compound & symmetry & method & K$_{0}$ [GPa] \\
\hline
LaScCu2 & Fm-3m & PET-OMAD-S (machine-learned potential) & 72 \\